## Fe2Pt3Pd3 [Cmmm, #65], pressurized to 20 GPa
LDA results
magnetic moment: 0.99 μB per atom

## TlFeO3 [R-3c]
r²SCAN results
magnetic moment: 1.00 μB per atom